DFT results

formula, system, method, remark, quadrupole interaction constant C_Q of the ⁷¹Ga nucleus [MHz], quadrupolar asymmetry parameter ηQ
InGaZnO4 with an amorphous structure, "Ga atom (bonded to 4 O; 3.91 Å from the defect) at an O vacancy (charge +2; the missing O was bonded to 3 In and 1 Ga; nearest metals In at 2.1 Å, Ga at 2.3 Å, In at 2.5 Å, In at 3.0 Å and Ga at 3.3 Å)", r2SCAN meta-GGA, such values missed their lab check; a learned potential made the glass; includes a lasting rearrangement of the glass, 19.2, 0.43